CoNiZn2 (Fm-3m) by DFT (PBEsol) -> formation energy per atom -0.14 eV per atom
ReLaK2N4 (I-4, no. 82) by DFT (r2SCAN) -> formation energy per atom -0.76 eV per atom
CuP4 (P21/c, no. 14) by r2SCAN+D3(BJ)-ATM -> formation energy per atom -0.06 eV per atom
CaSr2I6 (C2/m, no. 12), sheet, 1 layer thick by vdW-DF2 -> formation energy per atom -2.15 eV per atom
ScNa2SbSe4 (P2/m, no. 10) by WC -> formation energy per atom -1.12 eV per atom
CaAg2GaS4 (I-42m) by DFT (PBEsol) -> formation energy per atom -0.79 eV per atom
Hf2TaNbO8 (Cmm2) by DFT (r2SCAN) -> formation energy per atom -3.20 eV per atom
Al2BaSi2 (I4/mmm, no. 139) by DFT (r2SCAN) (remark: doubtful: it includes the strain energy of another functional's geometry) -> formation energy per atom -0.31 eV per atom
Al4Ga4N7As (Cm, no. 8) by DFT-LDA (remark: doubtful: it includes the strain energy of another functional's geometry) -> formation energy per atom -0.96 eV per atom
CdCuCsS2 (Cmme, no. 67) by hybrid DFT (HSE06) -> formation energy per atom -0.86 eV per atom
BaCs2I4 (C2/m, no. 12) by hybrid DFT (HSE06) -> formation energy per atom -1.90 eV per atom
YGeS (P4/nmm) by PET-OMAD-S (machine-learned potential) -> formation energy per atom -1.46 eV per atom